Computed values

compound, space group, functional, refractive index at long wavelengths, electronic permittivity, refractive index at 589 nm, birefringence at long wavelengths, birefringence at 589 nm, Abbe number
C4H4KN3O5, "P2_1/c, No. 14", r²SCAN+rVV10 shifted to the HSE06 gap, 1.65, 2.73, 1.68, 0.312, 0.334, 36